Computed values

Task: estimate the GW (G₀W₀@PBE) result for Cd$_3$SeTe$_2$ [P3m1] (external pressure of 6 GPa).
Answer: calculated E$_g$ 1.13 eV

Q: What does r2SCAN meta-GGA give for ordered Ba$_{0.5}$Sr$_{0.5}$TiO$_3$ [P4mm]?
A: The a-axis lattice constant is 3.950 angstrom, the c is 7.978 angstrom, the density ρ is 5.560 g/cm^3 and the average nearest-neighbour interatomic distance is 2.092 angstrom.